HSE06 predicts that a (0 1 0) slab of Ca6Pt5Ag [Cmmm, #65] (slab thickness = 14.6 Å) has a theoretical band gap of 0.00 eV. HSEsol predicts that a (0 1 0) slab of Y2CrMnO6 [P21/c, #14] (slab thickness = 5.6 Å) (remark: not the ground state) has a theoretical band gap of 2.72 eV.